## the reaction 2 WOCl4(g) + 3 HCHO(g) → W(s) + WO2Cl2(g) + 3 CO(g) + 6 HCl(g)
CCSD(T) with measured sublimation enthalpies results
reaction enthalpy at 298 K: 0.67 eV

## the reaction Mo((CH3)3CN)2(N(CH3)2)2(g) + 2 SiH3N(CH3)2(g) → MoSi2(s) + 2 CH3C(CH2)CH3(g) + 2 CH3NCH2(g) + 4 HCN(g) + 9 H2(g)
ωB97M(2) with measured sublimation enthalpies and rev-vdW-DF2's formation energy of the solid results
remark: the same calculation in ωB97M-V missed its lab check
reaction enthalpy at 298 K: 7.54 eV

## reaction Ni(EtCp)2(g) + 39/5 H2(g) → Ni(s) + 28/5 C2H4(g) + 14/5 CH4(g)
ωB97M(2) with measured sublimation enthalpies results
remark: the same calculation in ωB97M-V missed its lab check
reaction enthalpy at 298 K: -0.57 eV